Hf3S2Se2Te2 in C2/m, sheet, 1 layer | rev-vdW-DF2 | formation energy: -1.24 eV/atom
CdGeI6 in P312, sheet, 1 layer | r²SCAN+D3(BJ) (remark: doubtful: it includes the strain energy of another functional's geometry) | formation energy: -0.53 eV/atom
HfSTe in P3m1 | MACE-MPA-0 (machine-learned potential) (remark: doubtful: it includes the strain energy of another functional's geometry) | formation energy: -1.19 eV/atom
ordered InAl₀.₅Ga₀.₅S₃ in P1 | PBE+D3(BJ) (remark: doubtful: it includes the strain energy of another functional's geometry) | formation energy: -0.77 eV/atom
Fe₃Cu₃Al₂ in R-3m | SevenNet-0 (machine-learned potential) | formation energy: -0.09 eV/atom
ordered ZrAs₁.₂₅P₀.₇₅ in Pm | PET-OMat-S (machine-learned potential) | formation energy: -0.88 eV/atom
YSc₄N₅ in C2/m | LDA (remark: doubtful: it includes the strain energy of another functional's geometry) | formation energy: -2.47 eV/atom
SnPbSeS in I-4m2 | PBE (remark: doubtful: it includes the strain energy of another functional's geometry) | formation energy: -0.46 eV/atom
orthorhombic ZnSiN2 in Pna21 | LDA (remark: doubtful: it includes the strain energy of another functional's geometry) | formation energy: -1.30 eV/atom
spinel FeCo₂O₄ | PBEsol | formation energy: -1.10 eV/atom
vanadium(III) oxide chloride in Pmmn | rev-vdW-DF2 | formation energy: -1.97 eV/atom; vs experiment: formation enthalpy = -607 kJ/mol (298.15 K)
Pb2Cd2SeS3 in I4/mmm | PBE (remark: doubtful: it includes the strain energy of another functional's geometry) | formation energy: -0.54 eV/atom
alpha-GeSe in Pnma, sheet, 1 layer | LDA (remark: doubtful: it includes the strain energy of another functional's geometry) | formation energy: -0.10 eV/atom
ordered SrCaSn₀.₅Ge₀.₅ in Pmn2₁ | RPBE+D3 (remark: doubtful: it includes the strain energy of another functional's geometry) | formation energy: -0.61 eV/atom
ordered Ga₂Al₀.₅In₀.₅ScO₆ in P1 | r2SCAN | formation energy: -2.58 eV/atom
NbMoW2S3Se5 in Pm | LDA | formation energy: -0.84 eV/atom
ordered Ta₀.₅Nb₀.₅C in P-6m2 | LDA (remark: doubtful: it includes the strain energy of another functional's geometry) | formation energy: -0.56 eV/atom
ordered Na₀.₅Li₀.₅NbO₃ in R3 | PBE | formation energy: -2.59 eV/atom
KBiF6 in P42/mcm | SevenNet-0 (machine-learned potential) | formation energy: -2.18 eV/atom
ordered InSe₀.₂₅S₀.₇₅ in Pm | optB86b-vdW (remark: doubtful: it includes the strain energy of another functional's geometry) | formation energy: -0.58 eV/atom
Sc₂B₂S₅O in C2 | PBE | formation energy: -1.35 eV/atom
V2Pt5NiSi8 in Pm | LDA (remark: doubtful: it includes the strain energy of another functional's geometry) | formation energy: -0.56 eV/atom
HfTi2Ni3Sn3 in Imm2 | PBE | formation energy: -0.56 eV/atom
PdCuSi4 in R-3m | PET-OMat-S (machine-learned potential) | formation energy: -0.02 eV/atom
ordered Mg₀.₂₅Zn₀.₇₅O in Cm | PBE+D3 (remark: doubtful: it includes the strain energy of another functional's geometry) | formation energy: -1.71 eV/atom
NbTi3O8 in C2/m | MACE-MPA-0 (machine-learned potential) | formation energy: -3.04 eV/atom
ordered In₀.₅Ga₀.₂₅Al₀.₂₅Sb₀.₂₅As₀.₇₅ in Pmm2 | PET-OMat-S (machine-learned potential) | formation energy: -0.25 eV/atom
HfTaZr₂Nb₄W₄ in Pmm2 | MACE-MPA-0 (machine-learned potential) | formation energy: -0.02 eV/atom
ordered In₆P₃As₁.₅Sb₀.₅Bi in P1 | PBEsol | formation energy: -0.10 eV/atom
WHfMo₂S₅Se₃ in Pm | r2SCAN (remark: doubtful: it includes the strain energy of another functional's geometry) | formation energy: -0.94 eV/atom
ordered In₀.₂₅Ga₀.₅Al₀.₂₅P in Amm2 | PET-MAD-S 1.6 (machine-learned potential) | formation energy: -0.52 eV/atom
CdCuF₄ in I4/mcm | PBE | formation energy: -1.85 eV/atom